First-principles data

formula  space group  case  theory  remark  ΔEf [eV/atom]
Cd₂SeSO₈  Amm2  periodic 1/1 multilayer  rSCAN  doubtful: it includes the strain energy of another functional's geometry  -1.2
AlPS₂Se₂  P-4  -  PBE+D3(BJ)  -  -0.5
Fe₂Co₄MnNi  P4/mmm  periodic 1/1 multilayer  PBEsol  doubtful  0.0
ordered ScTa₀.₅Nb₀.₅O₄  Pmmm  periodic 1/1 multilayer  WC  doubtful: it includes the strain energy of another functional's geometry  -3.2
ThAg2  P6/mmm  -  AM05  -  -0.2
Cd2ZnSeSTe  Pmn21  2 + 2 superlattice  SevenNet-0 (machine-learned potential)  -  -0.6
ordered RuCoZnSi₀.₅Ge₀.₅  P-4m2  periodic 1/1 multilayer  LDA  doubtful: it includes the strain energy of another functional's geometry  -0.3
CaPbSn₂F₄I₄  P4mm  periodic 2/2 multilayer  LDA  doubtful: it includes the strain energy of another functional's geometry  -2.0
ZrSSe  -  2D form  r2SCAN  doubtful: it includes the strain energy of another functional's geometry  -1.7
GeSb₂Se₄  -  2D form  PET-OMat-S (machine-learned potential)  doubtful: it includes the strain energy of another functional's geometry  -0.2
YAgMg  P6₃/mmc  -  vdW-DF-cx  doubtful: it includes the strain energy of another functional's geometry  -0.2
ZrWN₂  P-3m1  -  SevenNet-0 (machine-learned potential)  -  -0.8
MnFe₃Ni₃Co  Pmm2  periodic 2/2 multilayer  SevenNet-l3i5 (machine-learned potential)  -  0.0
SnSi₂CGe₂  Imm2  -  PBE  -  0.4
Cs₂TlInCl₆  R3m  periodic 2/2 multilayer  PBE  -  -1.5
ordered Cd₀.₂₅Mg₀.₇₅Se₀.₅S₀.₅  Cm  periodic 1/1 multilayer  PET-MAD-S 1.6+D3(BJ) (machine-learned potential)  -  -1.4
wolframite-type scandium tantalate  P2/c  -  PBE  doubtful: it includes the strain energy of another functional's geometry  -3.2
ordered PtGe₀.₅Si₀.₅  Pmc2₁  -  PBE  -  -0.5
FeMnB2  Pmc21  -  PBEsol  -  -0.5
Sn2SeS3  C2  -  r2SCAN  -  -0.4
cubic barium tin oxide  Pm-3m  -  r2SCAN  doubtful: it includes the strain energy of another functional's geometry  -2.5
ordered Sc₀.₅Al₀.₂₅Ga₀.₂₅N  P4/mmm  periodic 2/2 multilayer  SevenNet-0 (machine-learned potential)  -  -1.2
PdRuNi₂Ge₂Si₂  Pm  periodic 1/1 multilayer  r2SCAN+rVV10  -  -0.4
Cs₂PtC₂  P-3m1  -  PET-OMAD-S (machine-learned potential)  -  0.0
Bi2ScFeO6  R3  1 + 1 superlattice  LDA  -  -2.0
CaLaBi  I4/mmm  periodic 1/1 multilayer  PBE  doubtful: it includes the strain energy of another functional's geometry  -0.7
TaWSe₂S₂  P-6m2  periodic 2/2 multilayer  r2SCAN  doubtful: it includes the strain energy of another functional's geometry  -0.9
PtNiGe₂  Pmc2₁  -  PET-OMat-S (machine-learned potential)  -  -0.4
zinc metastannate (ZnSnO₃)  R3m  -  SevenNet-0+D3(BJ) (machine-learned potential)  -  -1.5
Cr₄CN₃  Cmmm  -  MACE-MPA-0 (machine-learned potential)  not the ground state  -0.3
In2AlGaAsSb3  Pmm2  1 + 1 superlattice  PBEsol  doubtful: it includes the strain energy of another functional's geometry  -0.1
MnCo3  Pmm2  -  PBE  doubtful  0.1